Computed values

With DFT-r2SCAN, we obtain for the Al-Mn pair (Al on Cu's site and Mn on Cu's site) in Cu [Fm-3m] (108-site supercell, 3.56 Å apart, on lattice sites 3.57 Å apart, sharing 4 host neighbours) a magnetic moment on the Al atom of 0.00 Bohr magnetons and a magnetic moment on the Mn atom of 3.93 Bohr magnetons. Calculations on Al diffusing by the vacancy mechanism in hexagonal Hf [P63/mmc] (Hf-site substitutional–vacancy pair, vacancy also on the Hf site) with DFT-r2SCAN yield a m_Al, lowest-energy state of 0.0 Bohr magnetons, a defect-induced volume change upon relaxation, lowest-energy state of -15.1 Å³ and a nearest aluminum-hafnium separation in the lowest-energy state of 3.05 Å. Calculations on interstitial Al diffusion in tetragonal WSi2 [I4/mmm] with DFT-r2SCAN yield a m_Al, lowest-energy state of 0.0 Bohr magnetons, a defect-induced volume change upon relaxation, lowest-energy state of 20.8 Å³, a nearest aluminum-silicon separation in the lowest-energy state of 2.49 Å and a nearest aluminum-tungsten separation in the lowest-energy state of 2.59 Å. Calculations on Al migration by the interstitial mechanism in Ti2N [P42/mnm] with DFT-r2SCAN yield a m_Al, lowest-energy state of 0.0 Bohr magnetons, a defect-induced volume change upon relaxation, lowest-energy state of 12.9 Å³, a nearest aluminum-titanium separation in the lowest-energy state of 2.32 Å and a nearest aluminum-nitrogen separation in the lowest-energy state of 2.66 Å. Calculations on Al diffusing by the vacancy mechanism in trigonal Ta2C [P-3m1] (Ta-site substitutional–vacancy pair, vacancy also on the Ta site) with DFT-r2SCAN yield a m_Al, lowest-energy state of 0.0 Bohr magnetons, a defect-induced volume change upon relaxation, lowest-energy state of -4.1 Å³ and a nearest aluminum-carbon separation in the lowest-energy state of 2.17 Å.